K2TlPbCl6 [P2_1/c, monoclinic] by r2SCAN+rVV10 → closest Tl–Cl contact distance 2.82 Å, closest Pb–Cl contact distance 2.83 Å, closest K–Cl contact distance 3.11 Å
CaMgOS [Pca2_1, orthorhombic] by DFT-r2SCAN → closest Mg–O contact distance 1.94 Å, closest Ca–O contact distance 2.31 Å, closest Mg–S contact distance 2.51 Å
Cu3O3F [P-1] by DFT-r2SCAN → closest Cu–O contact distance 1.82 Å, closest Cu–F contact distance 1.94 Å
Rb2HgNp2Se6 [C2/m, monoclinic] by r2SCAN+rVV10 → closest Hg–Se contact distance 2.58 Å, closest Np–Se contact distance 2.77 Å, closest Rb–Se contact distance 3.38 Å
C6H4CdNO5P [P21/c] by r2SCAN+rVV10 → closest Cd–O contact distance 2.21 Å
CaThRh4 [F-43m] by DFT-r2SCAN → shortest Rh–Rh distance 2.66 Å, closest Ca–Rh contact distance 3.13 Å, closest Th–Rh contact distance 3.13 Å
SrCu2Sb2 [C2/m, monoclinic] by DFT-r2SCAN → shortest Cu–Cu distance 2.50 Å, closest Cu–Sb contact distance 2.64 Å, closest Sr–Sb contact distance 3.34 Å
Pd5Pt2Au5 [C2/m, monoclinic] by DFT-r2SCAN → shortest Pt–Pt distance 2.77 Å, closest Pd–Au contact distance 2.80 Å, shortest Pd–Pd distance 2.80 Å